LDA gives tetragonal Ir₂NiGe₂ (P4/mbm) (at 5 GPa) a near-Fermi-level density of states (DOS, window half-width ≈ 0.2 eV) of 0.497 states/eV per atom.
HSE06 gives tetragonal LuSbO₄ (I4₁/amd) (on the lattice of LuVO4) an incompressibility of 214 GPa.
rSCAN predicts that orthorhombic TiMg₂O₄ (Imma) (-1.6% biaxial strain in the (010) plane) has a calculated band-gap energy of 3.82 eV.
PBEsol predicts that tetragonal SnHgNa₂Se₄ (I4̄2m) has a minimum optical phonon frequency ω_min at the Γ point (imaginary modes negative) of 32.77 1/cm, an average high-frequency dielectric constant of 8.471 and a mean long-wavelength refractive index of 2.910.
HSE06+BSE predicts that orthorhombic AlLu₃O₆ (Cmc2₁) has a n_BSE(589 nm) of 2.015.
MACE-MPA-0 (machine-learned potential) gives Y7Ni2TeSe (Imm2) (+1% uniaxial strain along [001]) an average volume per atom of 25.7 Å³ per atom.
HISS gives Fe2Au5Si (Pbam) (remark: not the ground state) a net spin moment of 0.78 μ_B/atom.
MACE-MPA-0 (machine-learned potential) predicts that Pb2Mo2NO5 (P4/mmm) has a minimum optical phonon frequency ω_min at the Γ point (imaginary modes negative) of -81.40 1/cm.